Formula & System & Theory & Remark & Result \\
\hline
amorphous In-Ga-Zn oxide (In:Ga:Zn = 4:2:3) & In atom (bonded to 6 O at 2.09 to 2.28 Å), defect-free, quenched sample 5 & LAK on r²SCAN geometries & such values missed their lab check, which had only other elements; a learned potential made the glass & ¹¹⁵In quadrupole coupling C_Q (eQV_zz/h) 170 MHz \\
gaseous TaH2Cl⁻ & quartet, anion of: chlorodihydridotantalum & ωB97X-D3(BJ) & a ground state's spin is unsure & distance between the central Ta atom and a coordinating H atom 1.842 Å; Ta-Cl internuclear distance 2.402 Å; chlorine–tantalum–hydrogen angle 118 °; angle between two Ta–H bonds 112 ° \\
H interstitial in amorphous In-Ga-Zn-O (In:Ga:Zn = 1:3:6) & - & r²SCAN + transition-state theory & a learned potential made the glass; the activation energy is too high, to judge by measurements & σ(E_a) of the defect diffusivity across samples, q = +1, T = 100–400 °C 0.13 eV \\
surface reaction MoO(NH)Cl2(ads) → MoO(HCl)NCl(ads) on Mo/N-terminated β-Mo2N(001) & - & optB88-vdW//rev-vdW-DF2 & the same calculation in rev-vdW-DF2 missed its lab check & intrinsic activation energy of the surface step, from the adsorbed reactant 2.34 eV \\